First-principles data

Formula & Symmetry & Theory & Result \\
\hline
CuS₄Sb₂ & #227 & r²SCAN & copper electric field gradient (Vzz) 0.00 ×10²¹ V/m²; antimony electric field gradient (Vzz) -2.69 ×10²¹ V/m²; EFG asymmetry parameter η at the Sb site 0.00; magnitude of e²qQ/h at the Sb site 35.3 MHz; highest ν_NQR(Sb) 10.6 MHz; sulfur electric field gradient (Vzz) 4.73 ×10²¹ V/m² \\
ordered CrAs₀.₅P₀.₅ & #59 & r²SCAN & chromium electric field gradient (Vzz) -2.31 ×10²¹ V/m²; EFG asymmetry parameter η at the Cr site 0.48; magnitude of e²qQ/h at the Cr site 8.38 MHz; highest ν_NQR(Cr) 4.35 MHz; arsenic electric field gradient (Vzz) 2.19 ×10²¹ V/m²; EFG asymmetry parameter η at the As site 0.08 \\
F₇K₃Te & #8 & r²SCAN & tellurium electric field gradient (Vzz) -10.6 ×10²¹ V/m²; EFG asymmetry parameter η at the Te site 0.28 \\
sodium copper indium fluoride Na₂CuInF₈ & #2 & r²SCAN & sodium electric field gradient (Vzz) 0.39 ×10²¹ V/m²; EFG asymmetry parameter η at the Na site 0.80; magnitude of e²qQ/h at the Na site 0.980 MHz; highest ν_NQR(Na) 0.540 MHz; copper electric field gradient (Vzz) -25.5 ×10²¹ V/m²; EFG asymmetry parameter η at the Cu site 0.05 \\
AsBeO₄Rb & #33 & r²SCAN & rubidium electric field gradient (Vzz) 5.54 ×10²¹ V/m²; EFG asymmetry parameter η at the Rb site 0.84; magnitude of e²qQ/h at the Rb site 17.9 MHz; highest ν_NQR(Rb) 9.94 MHz; beryllium electric field gradient (Vzz) 0.106 ×10²¹ V/m²; EFG asymmetry parameter η at the Be site 0.36 \\
copper mercury indium telluride CuHgInTe₃ & #8 & r2SCAN+rVV10 & copper electric field gradient (Vzz) 1.36 ×10²¹ V/m²; EFG asymmetry parameter η at the Cu site 0.94; magnitude of e²qQ/h at the Cu site 7.25 MHz; highest ν_NQR(Cu) 4.12 MHz; indium electric field gradient (Vzz) -4.51 ×10²¹ V/m²; EFG asymmetry parameter η at the In site 0.77 \\
RbAcF4 & P4/mmm & r²SCAN & fluorine electric field gradient (Vzz) 1.63 ×10²¹ V/m²; EFG asymmetry parameter η at the F site 0.85 \\
potassium lithium manganese bromide KLiMnBr₆ & #149 & r2SCAN+U+rVV10 & bromine electric field gradient (Vzz) 42.7 ×10²¹ V/m²; EFG asymmetry parameter η at the Br site 0.16; magnitude of e²qQ/h at the Br site 318 MHz; highest ν_NQR(Br) 160 MHz \\
Ba-Ir-Zn-Al compound BaIrZn₂Al & #123 & r²SCAN & barium electric field gradient (Vzz) 0.60 ×10²¹ V/m²; EFG asymmetry parameter η at the Ba site 0.00; magnitude of e²qQ/h at the Ba site 3.44 MHz; highest ν_NQR(Ba) 1.72 MHz; zinc electric field gradient (Vzz) -16.5 ×10²¹ V/m²; EFG asymmetry parameter η at the Zn site 0.00 \\
titanium platinum bismuth antimonide Ti₃Pt₄Bi₂Sb₂ & #121 & r²SCAN & bismuth electric field gradient (Vzz) 13.5 ×10²¹ V/m²; EFG asymmetry parameter η at the Bi site 0.04; magnitude of e²qQ/h at the Bi site 138 MHz; highest ν_NQR(Bi) 23.0 MHz; antimony electric field gradient (Vzz) -8.70 ×10²¹ V/m²; EFG asymmetry parameter η at the Sb site 0.06 \\
Mn-Sn compound MnSn₂ & #140 & r²SCAN & tin electric field gradient (Vzz) -12.5 ×10²¹ V/m²; EFG asymmetry parameter η at the Sn site 0.29 \\
cerium nickel nitride Ce₂NiN₂ & #139 & r²SCAN & nickel electric field gradient (Vzz) -4.98 ×10²¹ V/m²; EFG asymmetry parameter η at the Ni site 0.00; magnitude of e²qQ/h at the Ni site 19.5 MHz; highest ν_NQR(Ni) 9.76 MHz; nitrogen electric field gradient (Vzz) 1.03 ×10²¹ V/m²; EFG asymmetry parameter η at the N site 0.00 \\